First-principles data

LAK on r²SCAN geometries gives an In atom (bonded to 5 O; 3.33 Å from the defect) at an O vacancy holding two H (charge 0; as two H on metals; the missing O was bonded to 2 In and 1 Ga; nearest metals In at 1.8 Å, Ga at 2.0 Å, In at 2.9 Å, Zn at 3.1 Å and In at 3.3 Å) in amorphous oxide with a metal composition of In:Ga:Zn = 3:1:1 (remark: such values missed their lab check, which had only other elements; a learned potential made the glass; includes a lasting rearrangement of the glass) an indium-115 quadrupolar coupling C_Q of -119 MHz.
r²SCAN predicts that an In atom (neighbours O at 2.13, 2.13, 2.18, 2.26, 2.32 and 2.32 Å; nearest metal In at 3.17 Å; 3.32 Å from the defect) at an O vacancy (charge +2; the missing O was bonded to 4 In; nearest metals In at 2.1 Å, In at 2.3 Å, In at 2.6 Å, In at 2.7 Å and In at 3.3 Å) in amorphous In₂O₃ (a-In₂O₃) (remark: such values missed their lab check, which had only other elements; a learned potential made the glass) has an indium-115 quadrupolar coupling C_Q of 108 MHz and an EFG asymmetry parameter η of 0.57.
HSE06 on r²SCAN geometries predicts that an In atom (bonded to 6 O; 3.68 Å from the defect) at an O vacancy with one H 2.8 Å away (charge -1; as H on metal; the missing O was bonded to 3 In; the metals nearest to the vacant site are In at 1.9 Å, In at 2.0 Å, In at 2.5 Å, In at 3.1 Å and In at 3.2 Å) in amorphous oxide with a metal composition of In:Ga:Zn = 4:2:3 (remark: such values missed their lab check, which had only other elements; a learned potential made the glass; metals trap two of the electrons, and in HSE06 such forms are almost never as stable as charge +1) has an indium-115 quadrupolar coupling C_Q of 282 MHz.
LAK on r²SCAN geometries gives an In atom (bonded to 6 O at 2.10 to 2.32 Å) in amorphous oxide with a metal composition of In:Ga:Zn = 10:1:1 (quenched sample no. 6, free of defects) (remark: such values missed their lab check, which had only other elements; a learned potential made the glass) an indium-115 quadrupolar coupling C_Q of 209 MHz.
r²SCAN predicts that an In atom (bonded to 5 O and 1 H; to 6 O without the defect; 2.31 Å from the defect) at an O vacancy holding two H (charge +2; as one H on metal and a hydroxyl; the missing O was bonded to 4 In; nearest metals In at 1.9 Å, In at 2.4 Å, In at 2.5 Å, In at 2.9 Å and Zn at 3.5 Å) in a-InZnO (In:Zn = 2:1) (remark: such values missed their lab check, which had only other elements; a learned potential made the glass) has an indium-115 quadrupolar coupling C_Q of 276 MHz and an EFG asymmetry parameter η of 0.49.
LAK on r²SCAN geometries predicts that an In atom (bonded to 6 O; 3.93 Å from the defect) at an O vacancy holding one H (charge -1; as H on metal; the missing O was bonded to 2 In and 2 Zn; nearest metals Zn at 2.0 Å, In at 2.0 Å, Zn at 2.2 Å, In at 2.4 Å and Zn at 3.1 Å) in amorphous oxide with a metal composition of In:Ga:Zn = 5:1:6 (remark: such values missed their lab check, which had only other elements; a learned potential made the glass; it may ionize in a larger cell; metals trap two of the electrons, and in HSE06 such forms are almost never as stable as charge +1) has an indium-115 quadrupolar coupling C_Q of 246 MHz.
LAK on r²SCAN geometries predicts that an In atom (bonded to 6 O; 3.18 Å from the defect) at interstitial H (charge -1; as a hydroxyl; nearest metals In at 2.5 Å, In at 2.5 Å, In at 2.6 Å, In at 2.8 Å and In at 3.2 Å) in a-InGaO (In:Ga = 3:1) (remark: such values missed their lab check, which had only other elements; a learned potential made the glass; metals trap two of the electrons, and in HSE06 such forms are almost never as stable as charge +1; includes a lasting rearrangement of the glass) has an indium-115 quadrupolar coupling C_Q of 202 MHz.
LAK on r²SCAN geometries predicts that an In atom (bonded to 6 O at 2.10 to 2.62 Å) in a-InGaO (In:Ga = 1:5) (quenched sample no. 5, free of defects) (remark: such values missed their lab check, which had only other elements; a learned potential made the glass) has an indium-115 quadrupolar coupling C_Q of 220 MHz.
LAK on r²SCAN geometries gives an In atom (bonded to 5 O; to 6 O without the defect; 2.54 Å from the defect) at an O vacancy (charge +2; the missing O was bonded to 3 In; nearest metals In at 2.3 Å, In at 2.5 Å, In at 2.8 Å, In at 3.0 Å and In at 3.1 Å) in amorphous oxide with a metal composition of In:Ga:Zn = 4:1:1 (remark: such values missed their lab check, which had only other elements; a learned potential made the glass) an indium-115 quadrupolar coupling C_Q of 125 MHz.
HSE06 on r²SCAN geometries predicts that an In atom (bonded to 5 O; to 6 O without the defect; 2.38 Å from the defect) at an O vacancy holding one H (charge -1; as H on metal; the missing O was bonded to 1 In, 1 Ga and 2 Zn; nearest metals Ga at 1.8 Å, Zn at 1.8 Å, In at 2.4 Å, Zn at 2.4 Å and Ga at 2.6 Å) in amorphous oxide with a metal composition of In:Ga:Zn = 3:2:1 (remark: such values missed their lab check, which had only other elements; a learned potential made the glass; it may ionize in a larger cell; metals trap two of the electrons, and in HSE06 such forms are almost never as stable as charge +1) has an indium-115 quadrupolar coupling C_Q of -153 MHz.
LAK on r²SCAN geometries gives an In atom (bonded to 6 O at 2.11 to 2.30 Å) in amorphous oxide with a metal composition of In:Ga:Zn = 5:1:3 (quenched sample no. 6, free of defects) (remark: such values missed their lab check, which had only other elements; a learned potential made the glass) an indium-115 quadrupolar coupling C_Q of 170 MHz.
HSE06 on r²SCAN geometries gives an In atom (neighbours O at 2.10, 2.20, 2.23, 2.24 and 2.25 Å; H at 1.96 Å; nearest metal Zn at 3.08 Å; 1.96 Å from the defect) at an O vacancy with one H 4.4 Å away (charge -1; as H on metal; the missing O was bonded to 3 In; the metals nearest to the vacant site are In at 1.5 Å, In at 2.2 Å, Ga at 2.5 Å, In at 2.7 Å and In at 3.5 Å) in amorphous oxide with a metal composition of In:Ga:Zn = 3:1:2 (remark: such values missed their lab check, which had only other elements; a learned potential made the glass; it may ionize in a larger cell; metals trap two of the electrons, and in HSE06 such forms are almost never as stable as charge +1; includes a lasting rearrangement of the glass) an indium-115 quadrupolar coupling C_Q of -167 MHz and an EFG asymmetry parameter η of 0.37.
HSE06 on r²SCAN geometries gives an In atom (bonded to 5 O; 2.50 Å from the defect) at interstitial H (charge +1; as a hydroxyl; nearest metals In at 2.5 Å, Zn at 2.5 Å, Zn at 2.6 Å, Zn at 2.8 Å and Zn at 2.8 Å) in a-InZnO (In:Zn = 1:5) (remark: such values missed their lab check, which had only other elements; a learned potential made the glass; includes a lasting rearrangement of the glass) an indium-115 quadrupolar coupling C_Q of 249 MHz.
LAK on r²SCAN geometries gives an In atom (bonded to 6 O at 2.05 to 2.43 Å) (the higher in coupling of 2 such) in a-InGaO (In:Ga = 1:1) (quenched sample no. 7, free of defects) (remark: such values missed their lab check, which had only other elements; a learned potential made the glass) an indium-115 quadrupolar coupling C_Q of -200 MHz.
r²SCAN with semicore states predicts that an In atom (bonded to 6 O at 2.14 to 2.53 Å) in amorphous In-Zn oxide (In:Zn = 1:1) (defect-free, quenched sample 7) (remark: such values missed their lab check, which had only other elements; a learned potential made the glass) has an indium-115 quadrupolar coupling C_Q of 252 MHz.
HSE06 on r²SCAN geometries gives an In atom (with a share of the trapped electrons; neighbours O at 2.10, 2.17, 2.21 and 2.33 Å; H at 1.93 Å; nearest metal In at 2.98 Å; 1.68 Å from the defect) at an O vacancy holding one H (charge -1; as H on metal; the missing O was bonded to 3 In; nearest metals In at 1.7 Å, In at 1.8 Å, In at 2.2 Å, Zn at 3.1 Å and In at 3.2 Å) in amorphous InGaZnO₄ (a-InGaZnO₄) (remark: such values missed their lab check, which had only other elements; a learned potential made the glass; it may ionize in a larger cell; metals trap two of the electrons, and in HSE06 such forms are almost never as stable as charge +1; the sign means little, as η is near 1) an indium-115 quadrupolar coupling C_Q of 236 MHz and an EFG asymmetry parameter η of 0.89.
HSE06 on r²SCAN geometries gives an In atom (bonded to 6 O; 2.62 Å from the defect) at interstitial H (charge -1; as H on metal; nearest metals Zn at 1.6 Å, In at 2.1 Å, In at 2.6 Å, In at 3.0 Å and In at 3.4 Å) in amorphous oxide with a metal composition of In:Ga:Zn = 2:1:2 (remark: such values missed their lab check, which had only other elements; a learned potential made the glass; usually not the lowest form at this charge) an indium-115 quadrupolar coupling C_Q of 246 MHz.
HSE06 on r²SCAN geometries gives an In atom (bonded to 6 O; 2.78 Å from the defect) at interstitial H (charge +1; as a hydroxyl; nearest metals Ga at 2.4 Å, Ga at 2.4 Å, Ga at 2.4 Å, In at 2.8 Å and In at 2.9 Å) in amorphous In-Ga oxide (In:Ga = 2:1) (remark: such values missed their lab check, which had only other elements; a learned potential made the glass) an indium-115 quadrupolar coupling C_Q of -187 MHz.
r²SCAN predicts that an In atom (bonded to 5 O; 3.93 Å from the defect) at interstitial H (charge -1; as a hydroxyl; nearest metals Ga at 2.4 Å, Ga at 2.5 Å, In at 2.6 Å, Ga at 2.8 Å and In at 3.2 Å) in amorphous In-Ga-Zn oxide (In:Ga:Zn = 2:3:1) (remark: such values missed their lab check, which had only other elements; a learned potential made the glass; the structure isn't a minimum in HSE06; metals trap two of the electrons, and in HSE06 such forms are almost never as stable as charge +1) has an indium-115 quadrupolar coupling C_Q of -211 MHz and an EFG asymmetry parameter η of 0.63.
r²SCAN with semicore states predicts that an In atom (bonded to 6 O at 2.10 to 2.49 Å) in a-InZnO (In:Zn = 5:1) (quenched sample no. 3, free of defects) (remark: such values missed their lab check, which had only other elements; a learned potential made the glass) has an indium-115 quadrupolar coupling C_Q of 339 MHz.
r²SCAN predicts that an In atom (bonded to 5 O; 2.26 Å from the defect) at an O vacancy (charge +2; the missing O was bonded to 2 In and 2 Zn; nearest metals Zn at 1.8 Å, In at 2.3 Å, In at 2.3 Å, Zn at 2.8 Å and Ga at 3.3 Å) in amorphous oxide with a metal composition of In:Ga:Zn = 1:1:2 (remark: such values missed their lab check, which had only other elements; a learned potential made the glass) has an indium-115 quadrupolar coupling C_Q of 247 MHz and an EFG asymmetry parameter η of 0.56.
LAK on r²SCAN geometries gives an In atom (bonded to 6 O; 3.64 Å from the defect) at an O vacancy holding one H (charge -1; as H on metal; the missing O was bonded to 1 Ga and 2 Zn; nearest metals Zn at 1.6 Å, Ga at 1.6 Å, Zn at 2.6 Å, Zn at 2.7 Å and Zn at 3.4 Å) in amorphous oxide with a metal composition of In:Ga:Zn = 2:1:1 (remark: such values missed their lab check, which had only other elements; a learned potential made the glass; it may ionize in a larger cell; metals trap two of the electrons, and in HSE06 such forms are almost never as stable as charge +1) an indium-115 quadrupolar coupling C_Q of -115 MHz.
r²SCAN predicts that an In atom (bonded to 5 O; 2.45 Å from the defect) at an O vacancy (charge +2; the missing O was bonded to 1 In and 3 Zn; nearest metals Zn at 2.0 Å, Zn at 2.0 Å, In at 2.4 Å, Zn at 2.5 Å and Zn at 2.9 Å) in amorphous oxide with a metal composition of In:Ga:Zn = 1:3:6 (remark: such values missed their lab check, which had only other elements; a learned potential made the glass) has an indium-115 quadrupolar coupling C_Q of -189 MHz and an EFG asymmetry parameter η of 0.65.
r²SCAN predicts that an In atom (bonded to 5 O; 2.96 Å from the defect) at an O vacancy (charge 0; the missing O was bonded to 1 In, 1 Ga and 1 Zn; nearest metals Ga at 1.7 Å, Zn at 1.7 Å, In at 2.2 Å, In at 3.0 Å and Zn at 3.3 Å) in amorphous In-Ga-Zn oxide (In:Ga:Zn = 2:1:3) (remark: such values missed their lab check, which had only other elements; a learned potential made the glass) has an indium-115 quadrupolar coupling C_Q of 212 MHz and an EFG asymmetry parameter η of 0.61.